Calculated properties

HfVAl (space group P4/nmm), on the lattice of HfVGa
functional: r2SCAN-L
DOS near EF (about ±0.2 eV): 0.864 states/eV per atom

cubic Zr6PtIn (space group Pm-3)
functional: GGA-PBEsol
DOS near EF (about ±0.2 eV): 1.137 states/eV per atom
GH: 46.38 GPa
Young's modulus (Voigt–Reuss–Hill average): 123.6 GPa
c11: 218.4 GPa
c12: 74.70 GPa
c44: 34.35 GPa

B20 NiSi, +2.4% strain along the [001] axis, no transverse cell relaxation
functional: HSE06
DOS near EF (about ±0.2 eV): 0.234 states/eV per atom
energy relative to the unstrained structure: 3.793 meV/atom
uniaxial stress (tension positive): 4.470 GPa

cubic Ba2ZnGe (space group Fm-3m), fixed Ba2ZnSn cell
functional: LDA
DOS near EF (about ±0.2 eV): 0.178 states/eV per atom
Fermi-surface average of vF: 3.492 10⁵ m/s